Task: estimate the HSE06-D3(BJ)//r2SCAN+rVV10 result for the reaction O-H* + GeCl4 + NMe3 → O-GeCl3* + NMe3·HCl (first ligand exchange) on α-cristobalite SiO2(101) with 4.9 single silanols per nm² (1.63 nm² cell) (remark: not checked against measurements).
Answer: E_co-ads (both molecules, before reaction), negative if bound -1.46 eV, ΔE from infinitely separated reactants to infinitely separated products -0.63 eV, E(separated products) − E(separated reactants) at the best site found -0.82 eV, net energy change for adsorption plus surface reaction, starting from separated reactants and excluding product desorption -1.93 eV and E_des of the gas-phase product 1.31 eV